Simulation summary

r2SCAN meta-GGA run on AlMo3 (No. 223), Cr3Si-type phase, under pure shear stress on (001) along [110] finished: distance between the Mo-Al neighbours that the load stretches most (at 17.5% shear strain) = 2.932 Å, distance between the Mo-Al neighbours that the load stretches most (at 21% shear strain) = 2.977 Å, distance between the Mo-Al neighbours that the load stretches most (at 24.5% shear strain) = 3.027 Å, distance between the Mo-Al neighbours that the load stretches most (at 28% shear strain) = 3.079 Å, distance between the Mo-Al neighbours that the load stretches most (at 31.5% shear strain) = 3.132 Å, distance between the Mo-Al neighbours that the load stretches most (at 35% shear strain) = 3.187 Å